First-principles data

At the optB88-vdW//rev-vdW-DF2 level, I* on W(110) (remark: the same calculation in rev-vdW-DF2 missed its lab check) shows an adsorption energy ΔE_ads (exothermic negative) of -3.56 eV and a ΔE_form (ref. HI(g) and H₂(g)) of -2.48 eV. According to DD-r2SCAN, a H interstitial paired with a vacancy on the O sublattice in ZnO (zinc oxide) (total magnetization (μB): 1 for q = +2, 0 for q = +1, metastable minimum for q = +1) (remark: one charge is never the lowest (negative U); the pair isn't bound at some charges; such values missed their lab check) has an emission FWHM at 0 K for electron capture in charge state +2 of 0.36 eV. At the r²SCAN level, brittle cleavage parallel to the (111) crystallographic plane of RuAl (ruthenium aluminide) in Pm3̄m, No. 221 (cleaved with a step, in-plane cell dimensions 4.22 × 7.30 Å) (remark: not checked against measurements; r2SCAN probably overstates the clean faces' magnetism) shows an ideal work of separation to form two relaxed surfaces in the most favorable configuration found with r2SCAN of 5.67 J m-2. According to PBEsol, the band of the O-H stretch of OH bonded to Mo (one mode per cell) at the reacting site after the step O-MoCl4* + H2O + H2O → O-MoCl3(OH)* + HCl + H2O (earlier: MoCl5 binds at O-H and loses Cl as HCl) on SiO₂(101) (α-cristobalite, 4.9 single silanols/nm²) (1.6 nm² surface cell) (remark: not checked against measurements; the product may have lower forms) has an infrared intensity per cell for polarization perpendicular to the surface of 5.8 km/mol. According to HSE06, W on Ga's site in wurtzite GaN in P63mc (remark: spin-orbit coupling matters here, and is left out; less sure for a partly filled d or f shell; the host's gap may be too narrow) has a (3+/2+) triple donor level above the valence band of 1.47 eV, a (3+/2+) triple donor level below the conduction band of 1.75 eV, a (2+/+) double donor level above the valence band of 1.92 eV and a (2+/+) double donor level below the conduction band of 1.29 eV. At the r2SCAN-D4//ωB97X-D3(BJ) level, gaseous FeH2(CO)4 (name: tetracarbonyldihydridoiron) (remark: not checked against measurements; the double hybrid and the other functionals disagree) shows an anion vertical detachment energy (after anion rearrangement) of 2.81 eV. According to ωB97M-V/SMD//B3LYP-D4, Ge-H bond scission by NH₃ in GeH(GeH₃)₂-H (a Ge model cluster) in water (3 additional explicit water molecules, 1 M etchant, direct pathway without adduct formation) (remark: this method missed its lab check; no saddle was found, so a constrained structure stands in for it) has an electronic energy of the first transition state relative to the separated reactants (Ge-N forms and Ge-H breaks) of 120.5 kJ/mol. At the HSE06 level, P at the Si position paired with O at the N position in beta-silicon nitride (charge +1, spin 1/2, on the N site with 3 Si at a mean 1.73 Å, about Cs symmetry, nucleus: Si with 4 N at 1.71 to 1.79 Å, 2.76 Å from the atom with the most spin, mean of 2 alike) (remark: this charge is never the stable one) shows a Voronoi atomic spin population ρ of 0.002 electrons, a site-projected net spin of s character (PAW sphere) of 0.001 electrons, a p contribution to the site's PAW-sphere spin magnetisation of 0.001 electrons and an integrated d spin density inside the atomic PAW sphere of 0.001 electrons. At the r²SCAN level, an O atom (bonded to 1 In and 2 Ga; 2.76 Å from the defect) at interstitial H (charge +1; as a hydroxyl; nearest metals Ga at 2.4 Å, Ga at 2.5 Å, In at 2.5 Å, In at 2.6 Å and Zn at 3.3 Å) in InGaZnO₄ with an amorphous structure (remark: not checked against measurements; a learned potential made the glass; without the cell's charged background, about 0.2 eV higher per unit of positive charge; with the core hole its sign may differ) shows an initial-state O 1s core-level binding energy shift relative to the O average in the defect-free film of 0.35 eV and a ΔEB(O 1s, initial state) with respect to the same site in the defect-free cell of 0.10 eV. According to r²SCAN, an N-terminated rock-salt TiN(111) barrier layer of 3 atomic planes between bcc Mo(110) leads (stacking listed from the bottom, 10:9:10 coincidence supercell, up to 0.9% strain, close-packed rows aligned) (remark: an idealized interface) has an interlayer spacing between the TiN and the upper Mo of 1.25 Å, a nearest-neighbour N–Mo spacing (minimum) between the TiN and the overlying Mo of 2.07 Å and a nearest-neighbour Ti–Mo spacing (minimum) between the TiN and the overlying Mo of 2.86 Å. According to RPBE//rev-vdW-DF2, the elementary step CHCHCHCHCHCHCCH* + O* → CHCHCHCHCHCHCC* + OH* on Cu(111) (remark: not checked against measurements) has a reaction energy for separately adsorbed reactants and products of -0.19 eV. According to HSE06 on r2SCAN geometries, an In atom (bonded to 5 O at 2.10 to 2.19 Å) in amorphous indium gallium zinc oxide with an atomic ratio of In:Ga:Zn = 10:1:1 (non-defective cell, melt-quench realization 2) (remark: such values missed their lab check, which had only other elements; a learned potential made the glass) has a C_Q(¹¹⁵In) of 145 MHz. At the rev-vdW-DF2//r2SCAN+rVV10 level, the reaction [C4H9O3P]H* + HfCl4 → [C4H9O3P]HfCl3* + HCl at a full inhibitor layer of butylphosphonic acid (bound by BuPO3H2 + OH* → PC4H10O3* + H2O; 5.4 per nm²), less one molecule per cell, on amorphous Al2O3 with 7.2 OH per nm² (1.11 nm² cell) (remark: not checked against measurements; one patch of a glass that a learned potential made; the reference layer relaxed to a lower form; the slab has a lower form) shows a transition-state energy referenced to the reactants at infinite separation of -0.06 eV and an energy barrier with respect to the adsorbed state of 0.62 eV. At the PBEsol level, N segregated to the coincidence interface between Cu(111) and Ru(0001) (one solute per 0.72 nm² of interface, lattice-matched at 13:12 surface cells with a 16.1° twist, mismatch strain of -2.7% and -2.7% taken up by Ru) (remark: not checked against measurements; an idealized interface, with no sites tried inside the Ru) shows an E_seg at the most stable segregation site, relative to an interstitial site in bulk Cu (negative if bound) of -1.77 eV. At the ωB97X-D3(BJ) level, the product complex of the gas-phase ligand exchange BCl3 + Al(CH3)3 → BCl2CH3 + Al(CH3)2Cl (singlet) shows a S_rel (298 K, 1 bar, separated reactants as zero) of -170.6 J/(mol K), a r(Cl–Al) for the extra bond linking the two reactants of 2.30 Å, a Mayer bond index of the additional Cl–Al bond joining the two reactants of 0.62 and an overall charge on the first reactant's atoms by Hirshfeld (stockholder) partitioning of -0.04 e. According to RPBE on r2SCAN geometries, ruthenium in place of an tantalum atom in amorphous Ta₇₅Si₂₅ (averaged over sites) (remark: not checked against measurements; a learned potential made the glass) has a ΔE_sub, reference: bulk Ru, bulk Ta of -0.70 eV.